titanium digermanide(10-11) surface in No. 180
functional: r2SCAN
specific surface energy: 1.25 J m⁻²

thallium gallium telluride(110) surface in No. 140
functional: r2SCAN
specific surface energy: 0.16 J m⁻²